Simulation summary

When AlAsO₄ (aluminum arsenate) [P2₁] is calculated with DFT-PBEsol, the lowest optical phonon at the zone centre (negative if imaginary) is -34.47 cm⁻¹.
When RbTlI₂ [R3m] is calculated with DFT-PBEsol, the lowest optical phonon at the zone centre (negative if imaginary) is 39.18 cm⁻¹.
We ran DFT-PBEsol on AgCu3Ni2Sn2 [R-3m] and found that its lowest optical phonon at the zone centre (negative if imaginary) is 63.48 cm⁻¹.
When Ba₂In₃Bi₂ [C2/m] is calculated with DFT-PBEsol, the lowest optical phonon at the zone centre (negative if imaginary) is 35.62 cm⁻¹.